DFT results

crystal; space group; system; functional; remark; valence band maximum below the vacuum level [eV]; expt.
monoclinic zirconium oxide(001) surface; -; t_film = 5.3 Å; LDA; doubtful: the cells may differ in a second way, such as a distortion that only some of them made, so their differences needn't come from the stated change; 7.44; -
alpha-quartz silicon dioxide(0001) surface; -; t_film = 9.1 Å; PBEsol+D3(BJ); -; 8.36; SiO2 (amorphous): ionisation energy = 9.4 eV
YAlO3 (yttrium orthoaluminate); R-3c, #167; (11-20)-oriented surface, t_film = 5.3 Å; GGA-PBEsol; -; 6.39; -
ZnBi(010) surface; Pbca, #61; t_film = 7.9 Å; LDA; -; 4.57; -
TlSe-type thallium indium ditelluride(101) surface; I4/mcm, #140; t_film = 10.7 Å; LDA; -; 4.80; -
GeSi2N4(010) surface; P21/m, #11; t_film = 6.0 Å; GGA-PBEsol; -; 6.23; -
CdHgS2; Pmn21; (100) surface, 6.2 Å film; RPBE; -; 5.81; -
antifluorite magnesium stannide(111) surface; -; t_film = 7.9 Å; LDA; -; 3.77; -
Pb4SnSeTe4(11-20) surface; R3m, #160; t_film = 6.9 Å; GGA-PBE; -; 4.54; -
AlIn5Se6; -; 2D slab; PBE+D3; doubtful; 5.86; -
RbGaF4; -; (100) surface slab, slab thickness of about 7 Å, surface indexed in the ordered cell; LDA; -; 8.90; -
InGaSSe; R3m, #160; 2D slab, 1-layer-thick film; r²SCAN; doubtful; 6.11; -
GeBi2Te4; R3m, #160; 2D slab, 1-layer-thick film; GGA-PBE; doubtful; 4.63; -
Bi3SbTe6; Pm, #6; 2D slab, 2 layers thick; HSE06@PBE; -; 5.20; -
InAlPAs(11-20) surface; R3m, #160; t_film = 8.2 Å; GGA-PBE; -; 5.31; -
CsPbBr3 (cesium lead tribromide); I4/mcm, #140; (100)-oriented surface, t_film = 7.9 Å; LDA; -; 6.16; CsPbBr3 (Pnma): ionisation energy = 5.91 eV (film, UPS)